First-principles data

The (10-17) facet of rhombohedral GeAs2Se4 (R-3m, rhombohedral) (terminated by a half layer of GeAs2Se2 over Se, from the bulk band edges) was studied in r²SCAN+rVV10, where its electron affinity (EA) equals 4.4 eV.